{"compound": "monoclinic HfO2", "system": "calcium–tungsten complex (Ca_Hf–W_Hf), ground-state structure at each charge state q", "method": "r2SCAN", "remark": "not checked against measurements", "relaxation volume (charge 0) [Å³]": 1.6, "slope of the formation energy with tensile biaxial strain in the (001) plane (charge 0) [meV/%]": -63, "slope of the formation energy with tensile strain under uniaxial stress along [100] (charge 0) [meV/%]": -28}
{"compound": "rutile SnO2", "system": "niobium–zinc complex (Nb_Sn–Zn_Sn), ground-state structure at each charge state q", "method": "DD-r2SCAN", "remark": "not checked against measurements", "relaxation volume (charge -1, Fermi level at the valence band top) [Å³]": 0.0, "relaxation volume (charge -1, Fermi level at the conduction band bottom) [Å³]": -8.6, "slope of the formation energy with tensile biaxial strain in the (001) plane (charge -1, Fermi level at the valence band top) [meV/%]": -30, "slope of the formation energy with tensile strain under uniaxial stress along [100] (charge -1, Fermi level at the valence band top) [meV/%]": -6}
{"compound": "diamond cubic Si", "system": "gold–sodium complex (Au_Si–Na_i), ground-state structure at each charge state q", "method": "DD-r2SCAN", "remark": "the spin is unsure", "relaxation volume (charge 0) [Å³]": 16.0, "slope of the formation energy with tensile biaxial strain in the (001) plane (charge 0, minimum over orientations) [meV/%]": -288, "slope of the formation energy with tensile biaxial strain in the (001) plane (charge 0, maximum over orientations) [meV/%]": -44, "slope of the formation energy with tensile strain under uniaxial stress along [110] (charge 0, minimum over orientations) [meV/%]": -140, "slope of the formation energy with tensile strain under uniaxial stress along [110] (charge 0, maximum over orientations) [meV/%]": -20}
{"compound": "α-quartz SiO2", "space_group": "No. 154", "system": "carbon–nitrogen complex (C_Si–N_O), ground-state structure at each charge state q", "method": "HSE06", "remark": "not checked against measurements", "relaxation volume (charge 0) [Å³]": -32.5}
{"compound": "CaF2", "space_group": "Fm-3m", "system": "O on F's site next to Y on Ca's site, in its lowest form at each charge", "method": "DD-r2SCAN", "remark": "not checked against measurements", "relaxation volume (charge 0) [Å³]": 0.5, "slope of the formation energy with tensile biaxial strain in the (001) plane (charge 0) [meV/%]": -4, "slope of the formation energy with tensile strain under uniaxial stress along [110] (charge 0) [meV/%]": -1}
{"compound": "Mo2C", "space_group": "No. 60", "system": "interstitial sulfur atom (S_i), competing low-energy geometry, S_C plus the kicked-out C in an off-lattice position, S coordination: 6 Mo + 1 C, d(S–nearest ideal C site) = 0.47 Å", "method": "r2SCAN", "remark": "rough, from a coarse k-mesh", "relaxation volume [Å³]": 15.1}
{"compound": "cubic Sc2O3", "space_group": "Ia-3", "system": "Mg on Sc's site next to Zr on Sc's site, in its lowest form at each charge", "method": "r2SCAN", "remark": "the pair may not be bound; not checked against measurements", "relaxation volume (charge -2, Fermi level at the valence band top) [Å³]": 5.5, "relaxation volume (charge -2, Fermi level at the conduction band bottom) [Å³]": 2.8, "slope of the formation energy with tensile biaxial strain in the (001) plane (charge -2, Fermi level at the valence band top, minimum over orientations) [meV/%]": -71, "slope of the formation energy with tensile biaxial strain in the (001) plane (charge -2, Fermi level at the valence band top, maximum over orientations) [meV/%]": -66, "slope of the formation energy with tensile strain under uniaxial stress along [110] (charge -2, Fermi level at the valence band top, minimum over orientations) [meV/%]": -42, "slope of the formation energy with tensile strain under uniaxial stress along [110] (charge -2, Fermi level at the valence band top, maximum over orientations) [meV/%]": -9}
{"compound": "baddeleyite (ZrO2)", "system": "calcium–chlorine complex (Ca_Zr–Cl_O), ground-state structure at each charge state q", "method": "r2SCAN", "remark": "not checked against measurements", "relaxation volume (charge -2, Fermi level at the valence band top) [Å³]": 13.3, "relaxation volume (charge -2, Fermi level at the conduction band bottom) [Å³]": 13.1}
{"compound": "α-Al2O3", "space_group": "R-3c", "system": "N on O's site next to Zr on Al's site, in its lowest form at each charge", "method": "HSE06", "remark": "not checked against measurements", "relaxation volume (charge 0) [Å³]": 12.2, "slope of the formation energy with tensile biaxial strain in the (001) plane (charge 0) [meV/%]": -342, "slope of the formation energy with tensile strain under uniaxial stress along [100] (charge 0, minimum over orientations) [meV/%]": -123, "slope of the formation energy with tensile strain under uniaxial stress along [100] (charge 0, maximum over orientations) [meV/%]": -114}
{"compound": "zinc blende InP", "system": "silver on the indium site (Ag_In), ground-state structure at each charge state q", "method": "HSE06", "relaxation volume (charge -2, Fermi level at the valence band top) [Å³]": -3.3, "relaxation volume (charge -2, Fermi level at the conduction band bottom) [Å³]": -31.7, "slope of the formation energy with tensile biaxial strain in the (001) plane (charge -2, Fermi level at the valence band top) [meV/%]": 13, "slope of the formation energy with tensile strain under uniaxial stress along [110] (charge -2, Fermi level at the valence band top) [meV/%]": 7}
{"compound": "beta-Ga2O3", "space_group": "C2/m", "system": "Be on Ga's site next to Mg on Ga's site, in its lowest form at each charge", "method": "r2SCAN", "remark": "the pair may not be bound; not checked against measurements", "relaxation volume (charge -2, Fermi level at the valence band top) [Å³]": -3.0, "relaxation volume (charge -2, Fermi level at the conduction band bottom) [Å³]": -17.5, "slope of the formation energy with tensile biaxial strain in the (001) plane (charge -2, Fermi level at the valence band top) [meV/%]": 37, "slope of the formation energy with tensile strain under uniaxial stress along [100] (charge -2, Fermi level at the valence band top) [meV/%]": -11}
{"compound": "c-In2O3", "system": "carbon–gallium complex (C_O–Ga_In), ground-state structure at each charge state q", "method": "HSE06", "remark": "an unsure charge correction; not checked against measurements", "relaxation volume (charge +4, Fermi level at the valence band top) [Å³]": 17.6, "relaxation volume (charge +4, Fermi level at the conduction band bottom) [Å³]": 41.3}
{"compound": "wurtzite ZnO", "space_group": "P63mc", "system": "N on O's site next to interstitial Li, in its lowest form at each charge", "method": "r2SCAN", "remark": "not checked against measurements", "relaxation volume (charge +1, Fermi level at the valence band top) [Å³]": 6.4, "relaxation volume (charge +1, Fermi level at the conduction band bottom) [Å³]": 8.0, "slope of the formation energy with tensile biaxial strain in the (001) plane (charge +1, Fermi level at the valence band top) [meV/%]": -49, "slope of the formation energy with tensile strain under uniaxial stress along [100] (charge +1, Fermi level at the valence band top, minimum over orientations) [meV/%]": -31, "slope of the formation energy with tensile strain under uniaxial stress along [100] (charge +1, Fermi level at the valence band top, maximum over orientations) [meV/%]": -4}
{"compound": "θ-TaN", "space_group": "P-6m2", "system": "Zr on Ta's site next to a vacancy of Ta, in the lowest form on its migration path", "method": "RPBE", "remark": "a rival form or path lies close; not checked against measurements", "relaxation volume [Å³]": -0.8}
{"compound": "zinc blende Si0.5Ge0.5", "space_group": "No. 216", "system": "iron on the silicon site (Fe_Si), alloy with ordered site occupancies, energetically preferred defect structure taken separately for each charge", "method": "r2SCAN", "remark": "not checked against measurements", "relaxation volume (charge -2, Fermi level at the valence band top) [Å³]": 2.7, "relaxation volume (charge -2, Fermi level at the conduction band bottom) [Å³]": 8.3, "slope of the formation energy with tensile biaxial strain in the (001) plane (charge -2, Fermi level at the valence band top, minimum over orientations) [meV/%]": -30, "slope of the formation energy with tensile biaxial strain in the (001) plane (charge -2, Fermi level at the valence band top, maximum over orientations) [meV/%]": 4, "slope of the formation energy with tensile strain under uniaxial stress along [110] (charge -2, Fermi level at the valence band top, minimum over orientations) [meV/%]": -14, "slope of the formation energy with tensile strain under uniaxial stress along [110] (charge -2, Fermi level at the valence band top, maximum over orientations) [meV/%]": 2}
{"compound": "ordered Hf0.5Zr0.5O2", "space_group": "No. 7", "system": "scandium–tantalum complex (Sc_Hf–Ta_Hf), alloy with ordered site occupancies, energetically preferred defect structure taken separately for each charge", "method": "HSE06", "remark": "not checked against measurements", "relaxation volume (charge -1, Fermi level at the valence band top) [Å³]": -0.8, "relaxation volume (charge -1, Fermi level at the conduction band bottom) [Å³]": -2.6}
{"compound": "zircon-type HfSiO4", "system": "interstitial ruthenium atom (Ru_i), lowest-energy state along the hop path", "method": "PBEsol", "remark": "not checked against measurements", "relaxation volume (charge +2, Fermi level at the valence band top) [Å³]": 9.0, "relaxation volume (charge +2, Fermi level at the conduction band bottom) [Å³]": 16.3}
{"compound": "4H-SiC", "space_group": "No. 186", "system": "sulfur–titanium complex (S_C–Ti_Si), ground-state structure at each charge state q", "method": "HSE06", "remark": "not checked against measurements", "relaxation volume (charge 0) [Å³]": 15.4, "slope of the formation energy with tensile biaxial strain in the (001) plane (charge 0) [meV/%]": -497, "slope of the formation energy with tensile strain under uniaxial stress along [100] (charge 0) [meV/%]": -196}
{"compound": "diamond-cubic Ge", "space_group": "Fd-3m", "system": "Al on Ge's site next to interstitial F, in its lowest form at each charge", "method": "DD-r2SCAN", "relaxation volume (charge 0) [Å³]": 18.0, "slope of the formation energy with tensile biaxial strain in the (001) plane (charge 0) [meV/%]": -108, "slope of the formation energy with tensile strain under uniaxial stress along [110] (charge 0, minimum over orientations) [meV/%]": -82, "slope of the formation energy with tensile strain under uniaxial stress along [110] (charge 0, maximum over orientations) [meV/%]": -24}
{"compound": "cubic GaAs", "system": "tin–vacancy complex (Sn_Ga–V_As), ground-state structure at each charge state q", "method": "r2SCAN", "relaxation volume (charge 0) [Å³]": -7.9, "slope of the formation energy with tensile biaxial strain in the (001) plane (charge 0, minimum over orientations) [meV/%]": -19, "slope of the formation energy with tensile biaxial strain in the (001) plane (charge 0, maximum over orientations) [meV/%]": 161, "slope of the formation energy with tensile strain under uniaxial stress along [110] (charge 0, minimum over orientations) [meV/%]": -23, "slope of the formation energy with tensile strain under uniaxial stress along [110] (charge 0, maximum over orientations) [meV/%]": 123}
{"compound": "wurtzite GaN", "system": "niobium on the gallium site (Nb_Ga), ground-state structure at each charge state q", "method": "HSE06", "remark": "not checked against measurements", "relaxation volume (charge +2, Fermi level at the valence band top) [Å³]": 6.5, "relaxation volume (charge +2, Fermi level at the conduction band bottom) [Å³]": 18.7, "slope of the formation energy with tensile biaxial strain in the (001) plane (charge +2, Fermi level at the valence band top) [meV/%]": -202, "slope of the formation energy with tensile strain under uniaxial stress along [100] (charge +2, Fermi level at the valence band top) [meV/%]": -69}
{"compound": "beta-Si3N4", "space_group": "No. 176", "system": "magnesium–phosphorus complex (Mg_Si–P_Si), ground-state structure at each charge state q", "method": "HSE06", "remark": "not checked against measurements", "relaxation volume (charge 0) [Å³]": 6.4}
{"compound": "periclase (MgO)", "system": "gallium–vacancy complex (Ga_Mg–V_O), ground-state structure at each charge state q", "method": "HSE06", "remark": "not checked against measurements", "relaxation volume (charge 0) [Å³]": 7.1}
{"compound": "Ta", "space_group": "No. 136", "system": "He at a vacancy trap site, energetically preferred Ta site, 2 Ta in the coordination shell of He", "method": "r2SCAN", "remark": "rough, from a coarse k-mesh", "relaxation volume [Å³]": -5.2}